DFT results

Within SG4, a bismuth dopant on a germanium site (Bi_Ge) in Ge2SnTe4 (space group P-1) (1 in 10) (remark: doubtful: it includes the strain energy of another functional's geometry) is found to have a substitutional energy of -0.05 eV.
A zinc dopant on a gallium site (Zn_Ga) in SrGaSi (space group P-6m2) (1 in 8) was studied in SevenNet-l3i5 (machine-learned potential), where its substitutional energy equals -0.06 eV.
Within PBEsol, a zinc dopant on a manganese site (Zn_Mn) in MnFe2Al (space group Fm-3m) (1 in 8) (remark: not the ground state; doubtful: two programs disagree under PBEsol) is found to have a substitutional energy of 0.84 eV.
A manganese dopant on a titanium site (Mn_Ti) (site 3 of 4) in WTi2C2Si (space group P3m1) (1 in 16) was studied in r2SCAN+rVV10 (remark: doubtful: the cells may differ in a second way, such as a distortion that only some of them made, so their differences needn't come from the stated change), where its substitutional energy equals 1.78 eV.
An aluminum dopant on a cadmium site (Al_Cd) (site 2 of 3) in ordered Cd0.5Zn0.5Te (space group C2) (1 in 9) was studied in BLYP (remark: doubtful: it includes the strain energy of another functional's geometry), where its substitutional energy equals 0.41 eV.
Within SOGGA, an arsenic dopant on a nitrogen site (As_N) in La2PtN2 (space group I4/mmm) (1 in 10) is found to have a substitutional energy of 1.96 eV.
I substituting for Te in tetradymite-type Bi2Te2Se (space group R-3m) (1 in 14) was studied in HSE06+D3(BJ), where its substitutional energy equals -0.03 eV.
Within r2SCAN+SOC, Se substituting for C (next to 6 Ta) in Ta2Nb3C2N3 (space group P3m1) (1 in 8) is found to have a substitutional energy of 1.65 eV.
Y substituting for Ca in Ca2Cu3O5 (space group Cmmm) (1 in 8) was studied in PET-OMat-S (machine-learned potential), where its substitutional energy equals -1.91 eV.
A zinc dopant on a palladium site (Zn_Pd) in Ti6PdAu (space group Pm-3) (1 in 4) was studied in PET-OMat-S (machine-learned potential), where its substitutional energy equals 0.90 eV.
Within SevenNet-l3i5 (machine-learned potential), an indium dopant on a silicon site (In_Si) in SiP2O7 (space group P21/c) (1 in 4) is found to have a substitutional energy of 4.47 eV.
An indium dopant on a zinc site (In_Zn) in FeIr2Zn (space group P4/mmm) (1 in 8) was studied in PBEsol, where its substitutional energy equals 0.47 eV.
Within PBEsol, a manganese dopant on a tantalum site (Mn_Ta) in TaPtZn2 (space group P4mm) (1 in 8) is found to have a substitutional energy of 0.65 eV.
An aluminum dopant on an indium site (Al_In) (10-fold site) in Ba4SrIn6 (space group P-6m2) (1 in 18) was studied in r2SCAN+SOC (remark: doubtful: it includes the strain energy of another functional's geometry), where its substitutional energy equals 0.59 eV.
Within PET-MAD-S 1.6 (machine-learned potential), a platinum dopant on a copper site (Pt_Cu) in SrCu2Si2 (space group I4/mmm) (1 in 10) is found to have a substitutional energy of -1.43 eV.
Li substituting for Zn in Ni3ZnC (space group Pm-3m) (1 in 8) was studied in optB86b-vdW (remark: doubtful: it includes the strain energy of another functional's geometry), where its substitutional energy equals -0.28 eV.